DFT results

TlLiGeF6 in P312 by LC-ωPBE -> theoretical VBM–CBM gap 11.47 eV
Pt2SiGe3 in Pn-3m by HSE06 hybrid DFT -> theoretical VBM–CBM gap 0.00 eV
Mg2ZnO3 (magnesium zinc oxide) in Immm, uniaxially strained by +1.6% along [001] by r²SCANh -> theoretical VBM–CBM gap 4.45 eV
PbLa2SnO6 (lead lanthanum tin oxide) in R3 by HISS+SOC -> theoretical VBM–CBM gap 4.00 eV
InLiSSe in I212121 by optB88-vdW -> theoretical VBM–CBM gap 1.71 eV
Nb4Ni in Fmmm by r2SCAN meta-GGA -> theoretical VBM–CBM gap 0.00 eV
RbNaZn2As2 (rubidium sodium zinc arsenide) in P-3m1 by r2SCAN meta-GGA -> theoretical VBM–CBM gap 0.85 eV
In3Al2GaP5Bi in Cm by HSE06 hybrid DFT -> theoretical VBM–CBM gap 0.74 eV
LiNaSO4 in I-4, fixed NaLiSeO4 cell by SCAN0 -> theoretical VBM–CBM gap 8.20 eV
Cs3F2I in P-3m1 by TASK -> theoretical VBM–CBM gap 6.07 eV
W2SSe3 in P3m1 by HSE06 hybrid DFT -> theoretical VBM–CBM gap 1.41 eV
Co4PtNi in P6/mmm by DFT (PBEsol) -> theoretical VBM–CBM gap 0.00 eV